According to r2SCAN+D3(BJ), F substituting for O (site 3 of 9) in La3YSc2O9 in Cm (1 in 27) has a net magnetic moment of the simulation cell (spin only) of 1 Bohr magnetons and a maximum site-projected spin moment of 0.054 Bohr magnetons.
At the DFT-PBEsol level, VNi8 in I4/mmm, tetragonal shows a bulk elastic modulus of 237 GPa.
At the DFT-r2SCAN level, MgCd2Y3PtCu2 in Amm2, orthorhombic shows a DOS within ~0.4 eV of E_F of 0.770 states/eV per atom and a mixing energy relative to Mg3Y3PtCu2 and Cd3Y3PtCu2 in the P-62m structure of -7.975 meV atom⁻¹.
At the DFT-r2SCAN level, a (11-20) slab of Cu3Sn in P63/mmc, hexagonal (5.5-Å-thick slab) shows a surface energy of 0.96 J m⁻².
According to DFT-r2SCAN, the (010) surface of SrN6 in Fddd (11.5 Å film) has a surface energy of 0.40 J m⁻².
According to DFT-r2SCAN, a V_{Ba}^0 center (site 1 of 3) in Ba3MgTaNbO9 in P3m1, trigonal (30-atom host supercell) has a mean outward NN displacement Δr around the defect of 0.030 Å and a maximum displacement of a host atom from its unrelaxed position of 0.173 Å.
At the DFT-HSE06 level, a Cu_{Cd} center (site 2 of 3) in Cd2HgS3 in P1, triclinic (site fraction 1/12) (remark: doubtful) shows a computed maximum gap around the Fermi energy of 0.594 eV.
At the DFT-HSE06 level, a neutral Au-on-Sc antisite (next to 8 Au) in Sc4PtAu3 in Pmmm (32-atom cell, from the pure elements) (remark: doubtful: it includes the strain energy of another functional's geometry) shows an E_form of 0.63 eV.
At the DFT-r2SCAN level, a neutral Sc-on-Ni antisite in Sc3NiCu2 in Cmmm (24-atom cell) shows a DOS within ~0.4 eV of E_F of 0.732 states/eV per atom.
According to r2SCAN+SOC, a (100) slab of Ag4Zn5 in I4/mmm, tetragonal (16.5-Å-thick slab) has an electron work function of 4.18 eV.
According to DFT-PBEsol, Ti substituting for V in VAgGa in P4/nmm (1 in 8) has a DOS within ~0.4 eV of E_F of 0.511 states/eV per atom.
According to MS-B86bl, a sheet of Ta4WSe10 in Cm, monoclinic (1L) has an electron work function of 5.22 eV.